Computed values

GaAlO3 in Cm, +1% biaxial strain in the (001) plane | PBEsol | volume 10.1 Å³/atom